Calculated properties

Mg2Sc2Ag3Zn (P-4m2), neutral Ag-on-Mg antisite, 32-atom cell, from the pure elements / hybrid DFT (HSE06) (remark: doubtful: it includes the strain energy of another functional's geometry) / defect formation enthalpy ΔH$_f$ 0.45 eV
Ga6TeSe5 (P3m1), neutral Ga vacancy (site 5 of 6), 36-atom cell, from the pure elements / rVV10 / defect formation enthalpy ΔH$_f$ 2.30 eV
MgPd$_{14}$In (#123), V$_\text{Pd}^{0}$ defect (site 1 of 5), 32-atom cell, chemical potentials of the pure elements / DFT-PBEsol / defect formation enthalpy ΔH$_f$ 1.58 eV
W$_3$Mo$_3$Ni$_2$ (#99), W$_\text{Ni}^{0}$ defect (next to 4 Mo and 8 W), 32-atom cell, chemical potentials of the pure elements / DFT-PBEsol / defect formation enthalpy ΔH$_f$ 1.58 eV
Sr$_2$Cu$_6$As$_5$ (#139), V$_\text{Cu}^{0}$ defect (4-fold site), 26-atom cell, chemical potentials of the pure elements / DFT-PBEsol / defect formation enthalpy ΔH$_f$ -0.02 eV
NiPtCa2N (P4/mmm, tetragonal), neutral Ca-on-Pt antisite defect, relative to the pure elements, supercell of 30 atoms / r2SCAN+rVV10 / defect formation enthalpy ΔH$_f$ 2.55 eV
Ca$_4$Mg (#87), Mg$_\text{Ca}^{0}$ defect, 25-atom supercell, Ca-rich conditions / hybrid DFT (HSE06) (remark: doubtful: it includes the strain energy of another functional's geometry) / defect formation enthalpy ΔH$_f$ 0.18 eV
Nb$_8$Pd (#139), N$_\text{i}^{0}$ defect, 27-atom supercell, Pd-rich conditions / MACE-MPA-0 (machine-learned potential) / defect formation enthalpy ΔH$_f$ -2.23 eV
BaZn$_3$Ga (#107), V$_\text{Ga}^{0}$ defect, 25-atom cell, chemical potentials of the pure elements / PET-MAD-S 1.6 (machine-learned potential) / defect formation enthalpy ΔH$_f$ 1.32 eV
Y4SnBi2 (I-42d), neutral Y interstitial, 28-atom cell, from the pure elements / DFT (r2SCAN) / defect formation enthalpy ΔH$_f$ 3.15 eV
Ca$_5$Ag$_3$ (#69), V$_\text{Ag}^{0}$ defect (10-fold site), 32-atom supercell, Ag-rich conditions / DFT (r2SCAN) / defect formation enthalpy ΔH$_f$ 1.09 eV
LaHfNbN$_3$ (#11), V$_\text{Nb}^{0}$ defect, 24-atom cell, chemical potentials of the pure elements / r2SCAN+SOC (remark: doubtful: it includes the strain energy of another functional's geometry) / defect formation enthalpy ΔH$_f$ 2.80 eV